DFT results

CsLiMnTe2 (I-4m2), under biaxial strain of +0.8% in the (001) plane by PBEsol+U (remark: not the ground state) → net magnetization 1.00 μB/atom